Calculated properties

At the rVV10 level, a substitutional arsenic impurity at the selenium site (site 6 of 7) in ordered HfSe$_{1.75}$Te$_{0.25}$ [P3m1, trigonal] (1 of 21 replaced) shows a substitution energy of 1.94 eV.
At the r2SCAN+D3(BJ) level, Nb$_{2}$MoWSe$_{8}$ [Pmm2, orthorhombic] shows a bulk modulus of 50 GPa.
According to HSE06 hybrid DFT, the (100) surface of BaMgAgGe2 [I-4m2] (6.8 Å film) (remark: doubtful: it includes the strain energy of another functional's geometry) has a surface energy of 0.91 J/m².
According to rVV10, a substitutional rhenium impurity at the titanium site in 1T-TiSe$_{2}$ (11.1% Re doping) has a density of states within about 0.4 eV of the Fermi level of 0.451 states/eV per atom and a spin polarisation near the Fermi level of -1.48 %.
According to HSE06 hybrid DFT, a Ba$_{2}$CoB$_{2}$O$_{6}$(100) slab [C2/m, monoclinic] (12.5 Å thick film) (remark: not the ground state) has a calculated band gap of 3.94 eV.
At the DFT (PBEsol) level, Co5CuGa4 [P4/mmm] shows a density of states within about 0.2 eV of the Fermi level of 0.714 states/eV per atom, a spin polarisation near the Fermi level of -34.16 %, a shear modulus (Hill average) of 88.51 GPa, a Young's modulus (Hill average) of 231.5 GPa, an elastic constant C11 of 262.0 GPa and an elastic constant C12 of 172.6 GPa.
At the MVS level, a PtAu(10$\bar{1}$0) slab [P6$_{3}$/mmc, hexagonal] (7.3 Å thick film) (remark: doubtful) shows a density of states within about 0.4 eV of the Fermi level of 0.735 states/eV per atom.
At the PET-OMat-S (machine-learned potential) level, TiVO$_{4}$ [C2/m, monoclinic] shows a bulk modulus of 161 GPa.
According to HSE06 hybrid DFT, a substitutional molybdenum impurity at the rhodium site in L12 TiRh$_{3}$ (1 of 24 replaced) has a density of states within about 0.4 eV of the Fermi level of 0.525 states/eV per atom.
At the DD-r2SCANH level, a neutral missing oxygen atom (site 5 of 5) in Al$_{2}$Ge$_{2}$O$_{7}$ [P2$_{1}$/m, monoclinic] (periodic cell with 44 atoms) shows a calculated widest gap near the Fermi level of 4.915 eV and a calculated gap between filled and empty levels of 4.915 eV.
At the HSE12s level, a substitutional lead impurity at the vanadium site in K$_{2}$H$_{2}$VOF$_{5}$ [C2/c, monoclinic] (1 of 4 replaced) (remark: doubtful) shows a calculated widest gap near the Fermi level of 2.591 eV.
According to DFT (PBEsol), a Zr$_{2}$Si(100) slab [I4/mmm, tetragonal] (3.9 Å thick film) has a density of states within about 0.2 eV of the Fermi level of 1.390 states/eV per atom.